Computed values

With SevenNet-0 (machine-learned potential), we obtain for TaHg₃ [Pm3̄m] a second-order elastic constant C11 of 124.2 GPa, a second-order elastic constant C12 of 109.2 GPa and a second-order elastic constant C44 of -15.92 GPa.

With LDA, we obtain for Ti [Im-3m] (remark: doubtful: the cell is unstable against strain in DFT) a second-order elastic constant C11 of 110.3 GPa, a second-order elastic constant C12 of 123.4 GPa and a second-order elastic constant C44 of 33.24 GPa.

With SevenNet-l3i5 (machine-learned potential), we obtain for AuBi₂ [P6/mmm] (remark: doubtful: the cell is unstable against strain in DFT) a second-order elastic constant C11 of 42.50 GPa, a second-order elastic constant C12 of 107.1 GPa, a second-order elastic constant C13 of 26.38 GPa, a second-order elastic constant C33 of 77.56 GPa and a second-order elastic constant C44 of -12.28 GPa.

Calculations on NiPtCuAl [F-43m] with PET-OMat-S (machine-learned potential) yield a second-order elastic constant C11 of 154.3 GPa, a second-order elastic constant C12 of 183.1 GPa and a second-order elastic constant C44 of 95.17 GPa.

With PET-MAD-S 1.6 (machine-learned potential), we obtain for CsBr₂Cl [P4/mmm] a second-order elastic constant C11 of 15.85 GPa, a second-order elastic constant C12 of 8.46 GPa, a second-order elastic constant C13 of 1.87 GPa, a second-order elastic constant C33 of 46.40 GPa and a second-order elastic constant C44 of -1.06 GPa.

Calculations on CaPt2Cd [Fm-3m] with PET-OMat-S (machine-learned potential) (remark: doubtful: the cell is unstable against strain in DFT) yield a second-order elastic constant C11 of 51.68 GPa, a second-order elastic constant C12 of 118.8 GPa and a second-order elastic constant C44 of 48.42 GPa.

Calculations on GePtF6 [R-3m] with SevenNet-0 (machine-learned potential) yield a second-order elastic constant C11 of 16.16 GPa, a second-order elastic constant C12 of 8.22 GPa, a second-order elastic constant C13 of 29.47 GPa, a second-order elastic constant C33 of 135.6 GPa and a second-order elastic constant C44 of 18.06 GPa.

Calculations on VCo₂AlO₆ [R3] with MACE-MPA-0 (machine-learned potential) yield a second-order elastic constant C11 of 10.20 GPa, a second-order elastic constant C12 of 358.7 GPa, a second-order elastic constant C13 of 111.9 GPa, a second-order elastic constant C33 of 255.3 GPa and a second-order elastic constant C44 of -71.45 GPa.